formula; system; functional; remark; +2/+1 CTL referenced to the VBM of amorphous InGaZnO4 [eV]
N substituting for O, with F added, near the a-SiO2/a-InGaZnO4 interface; in the amorphous InGaZnO4, 6.5 Å away from interface 1; r2SCAN; "one site in one model; a metastable level in HSE06; the glass itself may hold the carrier; includes a wider rearrangement of the stack; an unsure charge correction; its depth differs with its charge; the same calculation in HSE06 missed its lab check"; 0.88